With DFT (PBEsol), we obtain for CsAg2Cl2I [P21/m] a cell parameter a of 7.550 angstrom, a unit-cell edge length b of 5.767 angstrom, a c of 9.218 angstrom, a D$_{calc}$ of 4.775 g/cm^3, a mean nearest-neighbor separation of 2.766 angstrom and a cell angle beta (conventional cell) of 108.7 degrees. With r2SCAN meta-GGA, we obtain for B substituting for Si (next to 1 Ge and 3 Sn) in Sn2GeSi [P3m1] (1 in 8) a cell parameter a of 4.216 angstrom, a c of 14.14 angstrom, an average bond length at the dopant site (4 nearest neighbors) of 2.298 angstrom and a change in average atomic volume of -2.840 %.